- LiW2O4Br5 (P-1), (100) surface: r2SCAN+rVV10 surface energy γ 0.1 J/m²
- orthorhombic LiY2Mg2AlB12 (Pmc2_1), (100) surface: r²SCAN surface energy γ 2.3 J/m²
- monoclinic NaGeTe2 (P2/m), (001) surface: r²SCAN surface energy γ 0.2 J/m²
- rhombohedral Sr4Hf3Si(BO3)8 (R-3), (01-12) surface: r²SCAN surface energy γ 0.8 J/m²
- Os8Al4Ge3Si6 (Cc), (10-1) surface: r²SCAN (remark: may be polar) surface energy γ 2.4 J/m²
- orthorhombic MgGaAsTe (Pca2_1), (110) surface: r2SCAN+rVV10 surface energy γ 0.6 J/m²
- tetragonal Cs2PbGe (I-4c2), (112) surface: r²SCAN (remark: may be polar) surface energy γ 0.2 J/m²
- cubic TiFeRuSi (F-43m), (100) surface, no spin: r²SCAN surface energy γ 3.2 J/m²
- cubic perovskite KBiO3 (Pm-3m), (110) surface: r²SCAN surface energy γ 0.9 J/m²
- half-Heusler HfCoBi (F-43m), (331) surface, no spin: r²SCAN (remark: may be polar) surface energy γ 1.8 J/m²
- NaGa2(N3)N2 (Cmc21), (010) surface: r²SCAN surface energy γ 0.2 J/m²
- cubic LiBeSb (F-43m), (111) surface: r²SCAN surface energy γ 0.7 J/m²
- rhombohedral Ti3W4C7 (R-3m), (01-12) surface: r²SCAN surface energy γ 3.1 J/m²
- rhombohedral AgBi5Te2 (R3m), (11-20) surface: r2SCAN+rVV10 surface energy γ 0.6 J/m²
- triclinic ThGe4S6 (P-1), (2-10) surface: r2SCAN+rVV10 surface energy γ 0.2 J/m²
- MgBe4Se5 (P21), (10-1) surface: r2SCAN+rVV10 surface energy γ 0.6 J/m²